Computed values

## bare, unpassivated (001) surface of the C54 polymorph of TiSi₂, C atom (in C3H9Si; bonded to 3 H and Si; one of 2 alike) of reacted SiMe3Cl (split into C3H9Si (on Si and Ti) and Cl (on Ti)), θ = 0.64 nm⁻²
PBEsol ΔSCF on r2SCAN+rVV10 geometries results
remark: its lab check passed, but had no case like this; the thin slab distorts; the surface is metastable, as it has a lower form; other products may be lower
binding energy of the C 1s photoemission line (zero at the Fermi level, calibrated using one measured line): 284.40 eV

## the aqueous half-reaction [MoOCl2(OH)2(H2O)]⁻ + H⁺ + e⁻ ⇌ [MoCl2(OH)3(H2O)]⁻
r2SCAN-D4/SMD//B3LYP-D4 with no outer waters results
remark: the same calculation in ωB97M-V/SMD missed its lab check; the method's mean absolute error on like measurements is 0.26 V
standard half-cell reduction potential versus SHE: -0.39 V

## AlMe2Cl adsorbed on bare TiN(111), ending in Ti, molecular adsorption, coverage 1.08 nm⁻²
vdW-DF2 results
remark: the program warned about an electronic state; may include a change of the slab's magnetic state; at best metastable, as a reacted form is lower in r2SCAN+rVV10
shortest interfacial Al-Ti bond, adsorbate Al to substrate Ti: 2.69 Å

## hafnon (HfSiO₄), H interstitial complexed with a H interstitial, charge -1, spin 1/2, about C2 symmetry, nucleus: O with 1 Si at 1.70 Å and 2 Hf at 2.10 to 2.22 Å, 2.57 Å from the atom with the most spin, mean of 2 alike
HSE06 hybrid DFT results
remark: this charge is never the stable one
smallest-magnitude principal value of the ¹⁷O hyperfine tensor: -11.5 MHz
¹⁷O A-tensor eigenvalue of intermediate magnitude: -11.8 MHz
largest-magnitude principal value of the ¹⁷O hyperfine tensor: -20.8 MHz
core spin-polarisation contribution to A_iso(¹⁷O): 2.12 MHz

## decomposition of adsorbed SiH₂N(CH₃)₂ to adsorbed N(CH₃)₂ and adsorbed SiH₂ on Co/Si-terminated CoSi(100)
harmonic transition-state theory on r2SCAN+rVV10//rev-vdW-DF2 results
remark: the same calculation in rev-vdW-DF2 missed its lab check on barriers; the slab's lower magnetic state isn't used; further bonds break past the saddle
log10 of the forward rate constant in s⁻¹ at 200 °C: -0.4
log10 of the forward rate constant in s⁻¹ at 300 °C: 2.2
log10 of the forward rate constant in s⁻¹ at 400 °C: 4.1
log₁₀(k_−1/s⁻¹), reverse step, per site with θ = 1 for each reacting adsorbate, T = 300 °C: 4.1

## intermediate in the aqueous cleavage of the Si-H bond of Si(GeH3)F2-H (a cluster model of SiGe) by HF, 3 further explicit waters, etchant at 1 mol/L, associative path; at this point: adduct
B3LYP-D4/C-PCM results
r(Si–H_leaving): 1.479 Å

## the gas-phase insertion WO2Cl2 + SiCl2 → WO2(SiCl3)Cl
CCSD(T)//ωB97X-D3(BJ) results
remark: the same calculation in ωB97M-V missed its lab check on transition metals' reaction enthalpies
298 K reaction enthalpy: -111.3 kJ/mol

## Ti_Mo in free-standing monolayer 2H-MoSe₂
HSE06 hybrid DFT results
remark: not checked against measurements
defect formation energy in the neutral charge state, with chemical potentials set by hcp Ti and bcc Mo: -0.30 eV

## isolated neutral Mo–Pb atom pair, head-on approach along the lowest potential curve found, at the stated c.m. energy
scalar-relativistic CCSD(T) results
remark: not checked against measurements; lacks spin-orbit coupling, which matters here
classical turning point at 1 eV: 2.142 Å
classical turning point at 3 eV: 2.018 Å
classical turning point at 10 eV: 1.809 Å
classical turning point at 30 eV: 1.567 Å
classical turning point at 100 eV: 1.261 Å

## N(CH₃)₃/RuAl(100) (Al-terminated)
optB88-vdW//rev-vdW-DF2 results
remark: the same calculation in rev-vdW-DF2 missed its lab check on binding energies
harmonic-oscillator adsorption free energy at 10 Pa, 200 °C: 0.24 eV
harmonic-oscillator adsorption free energy at 10 Pa, 300 °C: 0.49 eV
harmonic-oscillator adsorption free energy at 10 Pa, 400 °C: 0.74 eV

## a-In-Ga-Zn-O (In:Ga:Zn = 10:1:1) containing an H_i defect, averaged over samples
HISS + transition-state theory with r2SCAN prefactors results
remark: a learned potential made the glass; the activation energy is too high, to judge by measurements
base-10 logarithm of the defect diffusivity in cm²/s at 100 °C in the +1 charge state: -22.6
base-10 logarithm of the defect diffusivity in cm²/s at 200 °C in the +1 charge state: -17.9
base-10 logarithm of the defect diffusivity in cm²/s at 300 °C in the +1 charge state: -14.9
base-10 logarithm of the defect diffusivity in cm²/s at 400 °C in the +1 charge state: -12.8

## LaOsGe₃ (space group I4mm), crystal structure from r2SCAN
r2SCAN + Boltzmann transport with a constant mean free path results
remark: this method missed its lab check; the bands' parts of the mean Hall coefficient nearly cancel, so unequal scattering could change even its sign
apparent Hall density at T = 295 K based on the magnitude of the average R_H: 10.3 ×10²² cm⁻³
Hall mobility per nm of mean free path at 295 K: 0.307 cm²/Vs

## CdI2-type HfS₂, substitutional Zr impurity at the Hf site, using elemental reference phases for the atomic chemical potentials
HSE06 hybrid DFT results
remark: a hybrid suits this metal reservoir poorly; not checked against measurements
defect formation energy E^f for a mid-gap Fermi level: 0.04 eV
favoured charge state with the Fermi energy at the middle of the band gap: 0.00 e
ΔE_f(q = 0) with the Fermi energy at the VBM: 0.04 eV

## dissociation of Ta(NH₃)Cl₃* into Ta(NH₂)Cl₃* and H* on N-terminated ε-TaN(101̄1)
RPBE//rev-vdW-DF2 results
remark: further bonds break past the saddle
barrier height from the adsorbed reactant to the transition state: 0.74 eV

## 4H-SiC (space group P63mc), O on C's site next to a vacancy of Si, in its lowest form at each charge
HSE06 hybrid DFT results
remark: not checked against measurements
relaxation volume of the defect with charge 0: -0.7 Å^3
slope of the defect formation energy versus biaxial strain in the (001) plane (tensile positive) for charge state 0: -22 meV/%
strain derivative of the defect formation energy for uniaxial stress along [100] (tensile strain positive), charge state 0, minimum over defect orientations: -36 meV/%
strain derivative of the defect formation energy for uniaxial stress along [100] (tensile strain positive), charge state 0, maximum over defect orientations: 45 meV/%

## single Cu adatom at an A-type step on Cu(111) with Zn in every other edge site
transition-state theory on r2SCAN+rVV10 results
remark: this method missed its lab check on barriers; the added element's arrangement is assumed; only a scale, as the barrier is under 3 kT
Γ_hop per path on the terrace at 25 °C: 1.7e+11 s⁻¹
Γ_hop per path on the terrace at 100 °C: 2.8e+11 s⁻¹
Γ_hop per path on the terrace at 250 °C: 4.9e+11 s⁻¹
Γ_hop per path on the terrace at 400 °C: 6.7e+11 s⁻¹

## the gas-phase dissociative ionization e⁻ + AlH(NMe3) → Al(NMe3)⁺ + H + 2 e⁻
CCSD(T)//ωB97X-D3(BJ) results
remark: not checked against measurements
thermodynamic threshold (T = 0 K): 7.78 eV

## amorphous InGaZnO₄ generated with a cooling rate of 270 K/ps, Ga atom (neighbours O at 1.82, 1.85 and 1.88 Å; H at 1.57 Å; nearest metal Ga at 2.98 Å; 1.57 Å from the defect) at interstitial H (charge -1; as H on metal; nearest metals Ga at 1.6 Å, Ga at 2.3 Å, In at 2.5 Å, Ga at 3.0 Å and Ga at 3.2 Å)
r2SCAN meta-GGA results
remark: such values missed their lab check; a learned potential made the glass; usually not the lowest form at this charge
NQCC C_Q for Ga-71: -15.2 MHz
electric field gradient asymmetry parameter: 0.36

## oxygen vacancy near the Al₂O₃/Al₀.₂₅Ga₀.₇₅N(0001) interface, depth 3.9 Å in a-Al₂O₃ from interface 2 with the N face (0001̄) of Al₀.₂₅Ga₀.₇₅N, site with 4 Al neighbours
HSE06 hybrid DFT results
remark: one site in one model; a metastable level; the glass itself may hold the carrier; this method missed its lab check
defect transition level (+1/0) above E_V of Al₀.₂₅Ga₀.₇₅N: 3.32 eV
(+1/0) charge transition level below the CBM of Al₀.₂₅Ga₀.₇₅N: 0.40 eV
defect level (+1/0) above E_V of a-Al₂O₃: 4.04 eV
trap depth below the conduction band of amorphous Al₂O₃, +1/0 transition: 1.40 eV

## alpha-quartz SiO₂ (space group P3₂21), B interstitial, ground-state configuration in each charge state
r2SCAN meta-GGA results
remark: not checked against measurements
relaxation volume for q = +1, E_F at the VBM: 19.1 Å^3
relaxation volume in charge state +1 with the Fermi level at the conduction band minimum: 34.0 Å^3
slope of defect formation energy vs. (001) biaxial tensile strain, charge state +1, Fermi level at VBM: -49 meV/%
rate of change of the formation energy with uniaxial-stress tensile strain along [100], q = +1, Fermi energy at the valence band edge, lowest value over orientations: -120 meV/%
strain coefficient of the formation energy (tension positive) for uniaxial loading along [100] with free lateral relaxation, most positive over orientations, charge +1, Fermi level at E_V: 36 meV/%

## bare (110) face of tungsten, reaction Zr(NMe2)4 → Zr(NMe2)3* + NMe2* (Zr(NMe2)4 = tetrakis(dimethylamido)zirconium) at a full inhibitor layer of bis(dimethylamino)dimethylsilane (bound by SiMe2(NMe2)2 → SiC4H12N* + C2H6N*; 1.3 per nm²), lateral cell area: 1.48 nm²
rev-vdW-DF2//r2SCAN+rVV10 results
remark: not checked against measurements; the inhibitors move aside, over an unknown barrier
transition-state energy relative to the separated reactants: 1.35 eV
surface reaction barrier starting from the adsorbed state: 2.02 eV
increase in TS energy caused by the inhibitor, relative to the uninhibited surface, each at its best site: 4.51 eV

## AlMe2(OiPr) adsorbed on bare Si(100), with buckled dimers (p(2×2)), coverage 0.85 per nm², intact
r2SCAN+rVV10 results
remark: at best metastable, as a reacted form is lower in r2SCAN+rVV10
net charge of the adsorbed species by Bader partitioning: -0.14 e
VL shift upon adsorption: -0.48 eV

## elementary step Mo(PF₃)₅* + * → Mo(PF₃)₄* + PF₃* on Mo(110)
harmonic transition-state theory on r2SCAN+rVV10//rev-vdW-DF2 results
remark: the same calculation in rev-vdW-DF2 missed its lab check on barriers; only an estimate, as no saddle converged; a reactant or product has no intact minimum
log₁₀(k_−1/s⁻¹), reverse step, per site with θ = 1 for each reacting adsorbate, T = 300 °C: 3.8

## substitutional Al on the Ti site in amorphous Ti₄₂Si₈N₅₀, site average
RPBE on r2SCAN geometries results
remark: not checked against measurements; a learned potential made the glass; other atoms move most in some hops; some hops differ from the host atom's; sites were chosen for an easy hop of the host's atom
activation energy of the vacancy hop relative to that of Ti itself (difference in barriers minus vacancy binding): -0.74 eV